Computed values

formula	space group	theory	result
CrWO₆	P4/mmm, no. 123	PBE	formation energy -1.6 eV per atom
ordered Ge₀.₅Si₀.₅O₂	C222₁, no. 20	PBEsol	density 2.947 g/cm³; mean distance to the nearest neighbour 1.666 Å; lattice constant a 10.00 Å; lattice constant b 10.01 Å; lattice constant c 7.415 Å; mean distance from the Ge site to its 4 nearest neighbours 1.750 Å
Al₆AgAuLa₂	P4mm, no. 99	PET-OMAD-S (machine-learned potential)	bulk modulus 79 GPa
ZnGeO₂	Cmc2₁, no. 36	vdW-DF-cx	volume 12 Å³ per atom